Calculated properties

Formula	Space group	Method	Result
SnAgTh	P6_3/mmc, no. 194	DFT-r2SCAN	permittivity at 633 nm (ε1) 3.2; permittivity at 633 nm (ε2) 22
ScF3	Pm-3m, no. 221	DFT-r2SCAN	mean Bader basin volume (Sc) 8.2 Å³; mean Bader basin volume (F) 16.8 Å³